First-principles data

Hf5Co3 (P4/mmm) | PBEsol | net magnetic moment μ 0.08 Bohr magnetons per atom